crystal	symmetry	case	functional	remark	result
Ca₃AsP	P2₁/c	-	r²SCAN and r²SCAN+rVV10	-	largest ωLO among the polar modes 331 cm⁻¹
La₂Sr₂O₅	Cmce	for T = 300 K	r2SCAN	-	phonon thermal conductivity (κph) 2.2 W/(m·K); lattice thermal conductivity without isotope scattering 2.2 W/(m·K); phonon thermal conductivity κph in grains of size 100 nm 1.8 W/(m·K); phonon thermal diffusivity Dph 0.94 mm²/s; constant-volume heat capacity 2.29 MJ/(m³ K); heat-capacity-weighted anharmonic phonon linewidth as a percentage of frequency 4.7
orthorhombic nickel diselenide	-	for T = 600 K	r2SCAN	-	κL,a 4.5 W/(m·K); lattice thermal conductivity along [010] 4.8 W/(m·K); lattice thermal conductivity along [001] 5.7 W/(m·K)
indium oxychloride	Pmmn	for T = 300 K	r²SCAN+rVV10	-	κL,a 12 W/(m·K); lattice thermal conductivity along [010] 10 W/(m·K); lattice thermal conductivity along [001] 0.96 W/(m·K)
CdHg₂Te₃	Cc	-	r²SCAN+rVV10	-	vib. free energy (50 K) 13 meV/atom; vib. free energy (100 K) 2 meV/atom; vib. free energy (200 K) -35 meV/atom; vib. free energy (298 K) -84 meV/atom; vib. free energy (600 K) -278 meV/atom; vib. free energy (1000 K) -595 meV/atom
IrNdSi₃	I4mm	-	HSE06	-	intrinsic thermopower at 300 K 4 uV/K; intrinsic thermopower at 600 K 7 uV/K; intrinsic thermopower at 900 K 8 uV/K
FeSr₂F₇	P2₁/c	-	r²SCAN+U	-	RMS atomic displacement (F, a axis, 298 K) 0.115 angstrom; root mean square displacement (RMSD) of F along the crystallographic b axis at 298 K 0.108 angstrom; r.m.s. amplitude of thermal vibration of F along the c-axis at T = 298 K 0.106 angstrom
orthorhombic KDP	-	-	r2SCAN	signs depend on the cell's orientation	piezoelectric coefficient d15 -0.1 pC/N; piezoelectric coefficient d24 0.5 pC/N; piezoelectric coefficient d31 -1.7 pC/N; piezoelectric coefficient d32 -1.6 pC/N; piezoelectric coefficient d33 2.1 pC/N
AlCa₃N₃	Cmce	-	r2SCAN	without LO-TO splitting	highest Γ-point phonon frequency 679 cm⁻¹
SrFe2OS2	Pmmn	-	r2SCAN	-	E_hull 0.0 meV/atom; cohesive energy Ec 4.80 eV per atom; ρ 4.13 g/cc
LiSrAl3N4	P-1	electrons	HSE06 + SOC	-	Seebeck coefficient (1e+18 cm⁻³ doping, 300 K) -416 uV/K; Seebeck coefficient (1e+19 cm⁻³ doping, 300 K) -223 uV/K; Seebeck coefficient (1e+20 cm⁻³ doping, 300 K) -71 uV/K; Seebeck coefficient (1e+21 cm⁻³ doping, 300 K) -47 uV/K
FeAsP	Pmn2₁	-	r2SCAN	-	RMS atomic displacement (P, a axis, 298 K) 0.063 angstrom; root mean square displacement (RMSD) of P along the crystallographic b axis at 298 K 0.055 angstrom; r.m.s. amplitude of thermal vibration of P along the c-axis at T = 298 K 0.057 angstrom